DFT results

crystal & space group & functional & result & observed \\
\hline
MgZn$_2$P$_2$ & P$\bar{3}$m1 & DFT-PBE & mass density 4.08 g/cm³; energy above the lowest-energy combination of other phases -21 meV atom⁻¹; atomization energy per atom 2.52 eV/atom & - \\
SbI3 & Pnma & r2SCAN+rVV10 & mass density 4.96 g/cm³; atomization energy per atom 2.11 eV/atom & SbI3 (R-3): cohesive energy = 1.73 eV per atom (heats of formation); SbI3 (rhombohedral, R-3): density = 4.92 g/cm³ (298 K) \\
CsInO2 & I-42d & DFT-PBE & mass density 5.31 g/cm³; energy above the lowest-energy combination of other phases -19 meV atom⁻¹; atomization energy per atom 3.78 eV/atom & - \\
SiH3(OH) & Cc & r2SCAN+D4 & mass density 1.21 g/cm³; energy above the lowest-energy combination of other phases 172 meV atom⁻¹ & - \\
MoOs2B & P-6m2 & DFT-r2SCAN & mass density 16.09 g/cm³; energy above the lowest-energy combination of other phases 163 meV atom⁻¹; atomization energy per atom 7.11 eV/atom; density of states at the Fermi level 0.61 per eV per atom & - \\
Na$_2$Pd$_3$Tl & P6/mmm & DFT-r2SCAN & mass density 7.26 g/cm³; energy above the lowest-energy combination of other phases -5 meV atom⁻¹; density of states at the Fermi level 0.30 per eV per atom & - \\
Li$_3$CdGe & R3m & r2SCAN+rVV10 & mass density 4.23 g/cm³; energy above the lowest-energy combination of other phases 35 meV atom⁻¹; atomization energy per atom 2.35 eV/atom; density of states at the Fermi level 0.21 per eV per atom & - \\
CoPt & Pnma & DFT-PBE & mass density 15.58 g/cm³; energy above the lowest-energy combination of other phases 20 meV atom⁻¹; atomization energy per atom 5.34 eV/atom; density of states at the Fermi level 1.02 per eV per atom & CoPt (P4/mmm): density = 15.5 g/cm³ (permanent magnet grade) \\